Calculated properties

- m-ZrO2, Ti replacing Zr, charge +2, spin 1, about C1 symmetry, nucleus: Zr with 7 O at 2.02 to 2.33 Å, 2.33 Å from the atom with the most spin: PBEsol on HSE06 geometries (remark: hardly checked against measurements for such a metal; a lower, rearranged state exists; the isotropic part is numerically unsure by about 3 MHz; the isotropic part lacks core polarization) isotropic ⁹¹Zr hyperfine coupling a 6.90 MHz